Simulation summary

## ThAgAu2 (Pmmn), (001) surface
PBE results
ΔE_ads of CO (GGA-PBE): -1.26 eV